Crystal	Symmetry	Case	Method	Remark	Result
clean Cu(111)	-	reaction AlMe2(OiPr) → AlMe(OiPr)* + Me* (AlMe2(OiPr) = isopropoxodimethylaluminium) at a full inhibitor layer of acetic acid (bound by AcOH → C2H3O2* + ½ H2; 6.7 per nm²), less one molecule per cell,, lateral cell area: 1.48 nm²	optB88-vdW//r2SCAN+rVV10	not checked against measurements; the inhibitors move aside, over an unknown barrier	final-state energy with products adsorbed, relative to reactants at infinite separation -2.01 eV
gaseous MnBr2	-	name: manganese dibromide	PBE0-D3(BJ)//ωB97X-D3(BJ)	not checked against measurements	ionization energy without geometry relaxation 9.94 eV; adiabatic ionisation energy 10.14 eV; E(neutral) − E(anion) with both at the neutral equilibrium geometry 1.39 eV; AEA 1.40 eV; anion vertical electron detachment energy (VEDE) 1.44 eV
amorphous Ga-Zn-O with Ga:Zn = 1:5	-	Zn atom (bonded to 4 O; 2.97 Å from the defect) at interstitial H (charge +1; as a hydroxyl; nearest metals Zn at 2.4 Å, Zn at 2.6 Å, Zn at 2.6 Å, Zn at 3.0 Å and Ga at 3.0 Å)	DFT (r2SCAN)	not checked against measurements; a learned potential made the glass; without the cell's charged background, about 0.2 eV higher per unit of positive charge; with the core hole its sign may differ	initial-state contribution to the Zn 1s binding energy shift from the average over Zn atoms in the defect-free film 0.35 eV; change in the atom's initial-state Zn 1s binding energy on introducing the defect 0.12 eV
zirconium disilicide	Cmcm	off-center Ti_Si, 4c Si position, closest atom Si at 2.39 Å	r2SCAN + defect scattering theory	not checked against measurements	orientationally averaged specific residual resistivity (dilute limit) 22.9 μΩ cm per at.%; dilute-limit defect resistivity per at.% for current along a 18.3 μΩ cm per at.%; b-axis residual resistivity per atomic percent in the dilute limit 33.4 μΩ cm per at.%; specific residual resistivity along the c axis (dilute limit) 16.9 μΩ cm per at.%
Pca2₁ HfO$_{2}$ with Al on 3.12% and Nb on 3.12% of the cation sites	-	unstressed, disorder represented by a single Hf$_{30}$AlNbO$_{64}$ quasirandom cell	DFT (r2SCAN)	not checked against measurements	unit-cell parameter a 5.249 Å; b-axis lattice parameter 5.013 Å; c-axis length 5.048 Å
interstitial H2O (molecular or as 2 OH) in low-density amorphous InGaZnO$_{4}$ (ρ = 5.24 g/cm³)	-	at a site beside a void where it rests at charge 0 as two hydroxyls, with O bonded to Ga at 1.89 Å, In at 2.20 Å, and O bonded to Zn at 2.11 Å, Zn at 2.12 Å, In at 2.28 Å	DD-PBE0	a learned potential made the glass; not checked against measurements, and a related check on crystals missed; one site in one model; includes a lasting rearrangement of the glass	reaction energy for dissociation of the molecule into two hydroxyls -0.22 eV
water attack with Si–N bond rupture, facilitated by H$_{3}$PO$_{4}$ in aqueous solution, on Si(NH$_{2}$)-NH at a corner of the Si$_{4}$(NH)$_{6}$ cage (a silicon nitride cluster with H on all other corners)	-	explicit solvation by 3 further H2O, 1 mol dm⁻³ etchant, by an associative mechanism	ωB97M-V/C-PCM//B3LYP-D4	this method missed its lab check; ωB97M-V's Si-N barriers are far below those from measured etch rates	ΔG‡(25 °C, largest rise from reactants or any earlier minimum) 24.7 kJ/mol; decadic logarithm of the Eyring–Polanyi rate per bond in s⁻¹ at 25 °C with etchant at 1 mol dm⁻³ 8.5
CH$_{2}$C* dissociation to CHC* + H* on CO/Rh(111) with 6.0 CO species/nm²	-	simulation cell of 1.01 nm² in the surface plane	harmonic transition-state theory on optB88-vdW//rev-vdW-DF2	the same calculation in rev-vdW-DF2 missed its lab check on clean surfaces' barriers	log10 of the rate constant of the forward reaction in s⁻¹ at 200 °C -0.7; log10 of the rate constant of the forward reaction in s⁻¹ at 300 °C 1.7; log10 of the rate constant of the forward reaction in s⁻¹ at 400 °C 3.5; log10(k$_{rev}$/s⁻¹) at 300 °C, per site at unit coverages 6.1
bond scission of adsorbed CNC(CH₃)NC that gives CNC(CH₂)NC* and H* on ruthenium (0001)	-	-	r2SCAN+rVV10//rev-vdW-DF2	the same calculation in rev-vdW-DF2 missed its lab check	forward activation barrier from the adsorbed reactant 0.68 eV
CH$_{3}$CH(a) → CH$_{3}$C(a) + H(a) on the Si-terminated (111) face of NiSi$_{2}$	-	-	harmonic transition-state theory on r2SCAN+rVV10//rev-vdW-DF2	the same calculation in rev-vdW-DF2 missed its lab check on barriers	log10 of the rate constant of the forward reaction in s⁻¹ at 200 °C -3.0; log10 of the rate constant of the forward reaction in s⁻¹ at 300 °C -0.1; log10 of the rate constant of the forward reaction in s⁻¹ at 400 °C 1.9; log10(k$_{rev}$/s⁻¹) at 300 °C, per site at unit coverages 4.4
amorphous SiO$_{2}$ surface bearing 4.1 OH groups per nm²	-	reaction O-H* + Hf(OiPr)4 → O-Hf(OiPr)3* + iPrOH (Hf(OiPr)4 = tetraisopropoxohafnium) at a full inhibitor layer of bis(dimethylamino)dimethylsilane (bound by SiMe2(NMe2)2 + H* → SiC4H12N* + C2H7N; 2.1 per nm²), lateral cell area: 1.45 nm²	r2SCAN+rVV10	not checked against measurements; an unconfirmed saddle; one patch of a glass that a learned potential made; the slab has a lower form	E$_{TS}$ relative to the separated reactants -0.23 eV; activation energy E$_{a}$ referenced to the adsorbed state 0.90 eV; ΔE$_{TS}$ = E$_{TS}$(with inhibitor) − E$_{TS}$(without inhibitor), best site on each surface 1.09 eV
monoclinic ZrO2	P21/c	As on Zr's site, charge -2, spin 1/2, about C1 symmetry, nucleus: Zr with 7 O at 2.06 to 2.28 Å, 3.16 Å from the atom with the most spin	r2SCAN on HSE06 geometries	this charge is never the stable one; the isotropic part lacks core polarization; in a test radical the isotropic part was over 25% off the all-electron value	anisotropic component (A∥ − A$_{iso}$)/2 of the ⁹¹Zr hyperfine tensor 0.38 MHz
boron-doped zinc blende Al$_{0.67}$Sc$_{0.33}$N, 12.5 at.% on the cation sublattice	-	unstressed, disorder represented by a single Al$_{26}$Sc$_{16}$B$_{6}$N$_{48}$ quasirandom cell	r2SCAN+rVV10	not checked against measurements	unit-cell parameter a 4.460 Å
hydroxylated α-Al2O3(0001), with 15.3 bridging OH per nm²	-	reaction O-H* + HfBr4 → O-HfBr3* + HBr (first ligand exchange), 1.37 nm² cell	rev-vdW-DF2//r2SCAN+rVV10	r2SCAN+rVV10 missed its lab check on barriers; a lower path may exist	E$_{a}$ (relative to the adsorbed state) 1.46 eV; E$_{TS}$ relative to separated reactants -0.95 eV; reverse activation energy from the adsorbed products 0.92 eV
Ti(OtBu)4 adsorbed on bare C54-TiSi2(001)	-	molecularly adsorbed at 0.64 per nm²	rev-vdW-DF2	partly dissociated, with a bond stretched by over 18%; the thin slab distorts; the surface is metastable, as it has a lower form	min. d(O–Ti), adsorbate O to surface Ti 1.97 Å
in-layer C interstitial defect in free-standing ML 1T-PtSe$_{2}$	-	-	hybrid DFT (HSE06)	the same atoms are lower as another defect; not checked against measurements	binding energy of the free neutral atom to the sheet (positive if bound) 3.65 eV
gas-phase reaction Si(CH3)3(OC(CF3)(CHC(CF3)(O))) → Si(CH3)3(OH) + CF3CCC(CF3)O	-	-	CCSD(T)//PBE0-D3(BJ)	the same calculation in ωB97M-V missed its lab check on main-group barriers	single-step activation enthalpy at 298 K 309.5 kJ/mol
beta-Si3N4	P63/m	P on Si's site	hybrid DFT (HSE06)	-	d$_{min}$(P–N), q = +1 1.65 Å; Δr(P) from the lattice site, q = +1 0.01 Å; d$_{min}$(P–N), q = -1 1.72 Å; Δr(P) from the lattice site, q = -1 1.40 Å; d$_{min}$(P–N), q = -3 1.78 Å; Δr(P) from the lattice site, q = -3 1.80 Å
short-circuited W(110)/Hf$_{0.5}$Zr$_{0.5}$O$_{2}$(001)/W(110) capacitor with a polar Pca2_1 film	-	8 cation planes thick, ordered alloy, bcc W strained to fit the film, abrupt single-domain model, polarization counted from cubic fluorite, with 1 O removed for each outermost cation at its top interface, polarized away from the top interface, at the interface that the polarization points away from	r2SCAN+rVV10	not checked against measurements	Hf(film)–W(electrode) contacts per unit interface area 16.4 per nm²; shortest contact distance between film Hf and electrode W atoms 2.76 Å; avg. contact length, film Hf to electrode W 3.39 Å; Zr(film)–W(electrode) contacts per unit interface area 15.1 per nm²; shortest contact distance between film Zr and electrode W atoms 2.79 Å; avg. contact length, film Zr to electrode W 3.34 Å
(2×1)-reconstructed Ge(100) surface with each dimer capped by one OH and one H and all OH on the same side of the row	-	band of the antisymmetric C-H stretch of CH3 bonded to N (the highest in wavenumber of 3 such; one mode per cell) at the reacting site after the step O-H* + Hf(NEtMe)4 → O-Hf(NEtMe)3* + HNEtMe, lateral cell size 1.3 nm²	DFT-PBEsol	the product may have lower forms	average bond length for the stretching mode 1.103 Å
amorphous In-Ga-O with In:Ga = 1:1	-	O atom (neighbours In at 2.07 Å (which has 5 O), In at 2.07 Å (6 O), In at 2.08 Å (6 O)), undefected host, quenched structure no. 2, broadening width 1 eV, energies corrected to reproduce the experimental peak in ZnO	r2SCAN with half a core hole	such values missed their lab check; a learned potential made the glass	oxygen K-edge XAS onset (0.25 Mb cross-section threshold) 531.26 eV; absorption-weighted mean photon energy ⟨E⟩ at the O K edge from 528 to 548 eV 538.48 eV; energy position of peak 1 of 2 in the O K-edge X-ray absorption near-edge structure 532.8 eV; O K-edge absorption peak energy (2nd of 2 peaks) 539.4 eV
amorphous HfO$_{2}$ bearing 6.7 OH groups per square nanometer	-	surface O atom (bonded to H and Hf, and to Si of the adsorbate; 2.0 Å below the adsorbate-free surface's top heavy atom; one of 2 alike) beside intact adsorbed SiF4, 0.84 nm⁻² coverage	PBEsol ΔSCF on r2SCAN+rVV10 geometries	its lab check passed, but had no case like this; one small patch, and a learned potential made the glass	O 1s binding energy (referenced to the vacuum level of the adsorbate-free surface, calibrated to one measured line) 536.80 eV; oxygen 1s core-electron binding energy shift (ΔCEBE) from the same level in the substrate 2.28 eV
(CH$_{3}$)$_{3}$CN-precovered Mo(110) (1.7 (CH$_{3}$)$_{3}$CN per nm²) with adsorbed H$_{2}$	-	simulation cell of 1.75 nm² in the surface plane	rev-vdW-DF2	-	minimum bond length from adsorbed-species hydrogen to surface molybdenum 1.89 Å; H–H bond length in the adsorbate 0.88 Å
Al$_{7}$BN$_{8}$	Cm	$\mathrm{Mg_{i}}$ defect, ordered alloy, chemical potentials referenced to the elemental phases	hybrid DFT (HSE06)	a lower state may be missing; not checked against measurements	defect formation energy E^f for a mid-gap Fermi level 1.86 eV; favoured charge state with the Fermi energy at the middle of the band gap 2 e; ΔE$_{f}$(q = +2) with the Fermi energy at the VBM -3.19 eV